* AuAg2Sn (space group I-4m2): PBEsol bulk modulus 108 GPa
* Zr6Mn2FeRh3 (space group Cmmm): MACE-MPA-0 (machine-learned potential) bulk modulus 138 GPa
* Pd5Pt (space group P4/mmm): PBEsol bulk modulus 219 GPa
* CdHg2STe2 (space group P3m1): PBEsol bulk modulus 46 GPa
* ordered Nb0.5Ta0.5Mo2 (space group P3m1): PBEsol bulk modulus 252 GPa
* K2ThI6 (space group P-31m): rVV10 bulk modulus 9 GPa
* cadmium orthogermanate (space group C2/m): PBEsol bulk modulus 111 GPa
* BaAs2P (space group C2/m): MACE-MPA-0 (machine-learned potential) bulk modulus 35 GPa
* YSc2Rh3 (space group P4/mmm): PBEsol bulk modulus 141 GPa
* LaSi5 (space group Immm): PBEsol bulk modulus 90 GPa
* TiCrN (space group P4/nmm): PBEsol bulk modulus 278 GPa
* BiSb3P4Te4 (space group P1): rVV10 bulk modulus 19 GPa
* Na3AlAsP (space group C2/m): PET-OMAD-S+D3(BJ) (machine-learned potential) (remark: doubtful: it relaxed to a cell whose proportions differ from the given one's by over 8%) bulk modulus 28 GPa
* CaAuAgGe2 (space group I-4m2): PET-OMat-S (machine-learned potential) bulk modulus 68 GPa
* Y6Sb3Te2Se (space group C2/m): MACE-MPA-0 (machine-learned potential) bulk modulus 60 GPa
* ordered BCl1.5I1.5 (space group P-6): optPBE-vdW bulk modulus 6 GPa